formula & symmetry & theory & remark & net magnetic moment [μB/atom] \\
\hline
MnNiSb$_2$ & No. 164 & TASK & not the ground state & 1.11 \\